First-principles data

compound & system & theory & length of the Hf–Cl bond that is cleaved in the reaction [Å] & Hf-Cl Mayer bond order (bond broken by the reaction) & length of the Al–H bond that is cleaved in the reaction [Å] & Al-H Mayer bond order (bond broken by the reaction) & hafnium–hydrogen distance for the bond that the reaction forms [Å] & bond order (Mayer) of the Hf–H bond formed on going from reactants to products \\
\hline
intermediate in the gas-phase formation of HfH3Cl and AlH2Cl from HfH2Cl2 and AlH3 via ligand exchange & singlet, with both the old and the new bonds & ωB97X-D3(BJ) & 2.47 & 0.68 & 1.66 & 0.56 & 2.06 & 0.36 \\